Calculated properties

r²SCAN-D4/SMD//B3LYP-D4 gives the reaction Si(OH)3-SiH3 + OH⁻ (Si-Si cleavage, aqueous, Si cluster model) (2 further explicit waters, etchant at 1 mol/L, associative path) (remark: this method missed its lab check) a Gibbs energy barrier at 25 °C (largest rise from the reactants or any minimum reached first) of 48.6 kJ/mol and a log10 of the Eyring rate per bond in s⁻¹ (25 °C, 1 mol/L of etchant) of 4.3.
HSE06-D3(BJ)//r²SCAN+rVV10 gives the etch reaction NiCl2(s) + HNMe2(g) → NiCl(NMe2)(g) + HCl(g) of crystalline NiCl2 (R-3m) (remark: only r2SCAN+rVV10 has a lab check's verdict) an overall reaction energy per atom removed of 3.34 eV.
r2SCAN predicts that Vac_In-Mg_In in cubic indium oxide (in the lowest form on its migration path) (remark: the pair may not be bound; a rival form or path lies close; not checked against measurements) has a lowest principal value of the elastic dipole (positive if it expands the crystal) (charge -4, Fermi level at the valence band top) of 4.6 eV, a middle principal value of the elastic dipole (positive if it expands the crystal) (charge -4, Fermi level at the valence band top) of 5.6 eV and a highest principal value of the elastic dipole (positive if it expands the crystal) (charge -4, Fermi level at the valence band top) of 11.8 eV.
LDA gives polar orthorhombic (Pca21) ZrO2 with Al on 3.12% of the cation sites, Ga on 3.12% of the cation sites and compensating vacancies on 1.56% of the O sites (stress-free, one quasi-random Zr30AlGaO63 cell, uniform polarization reversal with oxygen crossing the cation planes, through Pbcm) (remark: the same calculation in r2SCAN+rVV10 missed its lab check; real films switch at far lower fields) an intrinsic coercive field from the path's steepest slope (forward) of 15.8 MV/cm and an intrinsic coercive field from the path's steepest slope (backward) of 14.3 MV/cm.
r2SCAN predicts that Pca2_1 Hf0.5Zr0.5O2:(Al,Y) with 6.25% Al and 6.25% Y on the cation sublattice and 3.12% charge-compensating V_O on the O sublattice (stress-free, one quasi-random Hf14Zr14Al2Y2O62 cell, uniform polarization reversal with oxygen crossing the cation planes, through Pbcm) (remark: not checked against measurements) has a switching barrier of 159.9 meV per formula unit, an energy of the reversed state relative to the start, with the dopants left in place of 6.3 meV per formula unit and a spontaneous polarization (half the charge switched along c) of 78.6 μC/cm².
DD-PBE0 on HSE06 geometries predicts that Si_Ga-Li_Zn in IGZO (InGaZnO4) (P2/m, #10) (Ga and Zn ordered in rows, charge +1, spin 1/2, about C1 symmetry, nucleus: Li with 4 O at 1.92 to 2.11 Å, part of the defect, 2.02 Å from the atom with the most spin) has an isotropic ⁷Li hyperfine coupling a of -3.03 MHz, an axial ⁷Li hyperfine coupling b (A∥ = a + 2b) of 2.57 MHz, a quadrupole coupling eQVzz/h of ⁷Li of 0.14 MHz and a net spin on the atom (in its Voronoi cell) of -0.005 electrons.
HSE06//r²SCAN+rVV10 gives structurally rearranged OH-functionalized amorphous SiO2 that has adsorbed 4.1 HCl molecules per square nanometer (1.45 nm² cell) (remark: a rebuilt layer, which a real surface needn't reach; one patch of a glass that a learned potential made) a shift of the vacuum level from the unmodified surface (against the potential deep in the slab) of 0.54 eV.
ωB97M-V//ωB97X-D3(BJ) gives the gas-phase dissociative electron attachment e⁻ + HtBu-amd → (CH3)2CNHC(CH3)NC(CH3)3 + CH3⁻ (parent molecule: N,N'-di-tert-butylacetamidine) (remark: not checked against measurements) a thermochemical threshold energy at 0 K of 3.48 eV.
PBEsol + Boltzmann transport with a constant mean free path predicts that MoBe12 (I4/mmm, #139) (r2SCAN structure) (remark: the same calculation in r2SCAN missed its lab check; the mean Hall coefficient's sign depends on the scattering that is assumed) has an ordinary weak-field Hall coefficient at 295 K (negative if electron-like) (field along a) of -1.02 ×10⁻¹⁰ m³/C, an ordinary weak-field Hall coefficient at 295 K (negative if electron-like) (field along c) of 2.22 ×10⁻¹⁰ m³/C and an ordinary weak-field Hall coefficient at 295 K (negative if electron-like) (averaged over directions) of 0.063 ×10⁻¹⁰ m³/C.
r2SCAN predicts that a (0001) slab of tungsten carbide (WC) (P-6m2, #187) (WC-type structure, 17.0 Å slab, with a stepped cut in a cell of 5.82 × 5.82 Å at 60°, on one of the slab's two faces, for the W atom 1.28 Å below the outermost atom) has a Bader charge of 1.11 e and a shortest W-C distance of 2.121 Å.
PBEsol (partly with r²SCAN force constants) + T-matrix and Boltzmann transport predicts that S_N in aluminum nitride (AlN) (charge +1, no free-carrier scattering, 1e20 defects/cm³, averaged over directions) (remark: the same calculation in r2SCAN missed its lab check on dopants that give free carriers; the defect's scattering is probably a little low) has a reduction of the lattice thermal conductivity at 300 K of 45 % and an added thermal resistivity at 300 K of 2.6 m K/kW.
rev-vdW-DF2 gives the reaction Ti(cyclo[CCHCHCHCH])(Cp)* → Ti(Cp)* + cyclo[CCHCHCHCH]* on Si-terminated C54-TiSi2(111) a Ti-C distance in the transition state (breaking bond) of 2.88 Å, a magnitude of the transition state's imaginary frequency (rigid slab) of 91 cm-1, a net Bader charge on the adsorbate in the transition state of -0.22 e and a zero-point correction to the forward barrier of -0.06 eV.
DD-RSH-CAM predicts that Cu_Si in sinoite (disilicon dinitride oxide) has a distance from the Cu atom to its nearest neighbour, O (charge -2) of 1.84 Å, a displacement of the Cu atom from the lattice site (charge -2) of 0.19 Å, a distance from the Cu atom to its nearest neighbour, N (charge -3) of 1.97 Å and a displacement of the Cu atom from the lattice site (charge -3) of 0.06 Å.
HSE06 predicts that polar orthorhombic (Pca21) HfO2 with Al on 6.25% of the cation sites and compensating vacancies on 1.56% of the O sites, with the dopants filling adjacent cation planes in turn, normal to the polar phase's c axis (stress-free, Hf30Al2O63 cell, single domain, axis 1 the long one and 3 along the polarization as counted from fluorite) (remark: not checked against measurements) has an elastic constant C44 of 84 GPa, an elastic constant C55 of 66 GPa and an elastic constant C66 of 117 GPa.
DLPNO-CCSD(T)/CBS//B3LYP-D4 plus ωB97M-V/SMD solvation predicts that the aqueous oxidation of the Si-H bond of Si(SiH3)(CH3)(OH)-H (a cluster model of silicon with carbon) by H2O2 (3 further explicit waters, etchant at 1 mol/L, multistep oxidation) (remark: this method missed its lab check) has a Gibbs energy barrier at 25 °C (largest rise from the reactants or any minimum reached first) of 125.6 kJ/mol and a log10 of the Eyring rate per bond in s⁻¹ (25 °C, 1 mol/L of etchant) of -9.2.
ωB97M-V//ωB97X-D3(BJ) predicts that the gas-phase ligand exchange Ru(C2H5)Cp(CO)2 + AlH3 → RuHCp(CO)2 + AlH2(C2H5) (remark: not checked against measurements) has an activation enthalpy at 298 K (from separated reactants, singlet path) of 95.8 kJ/mol.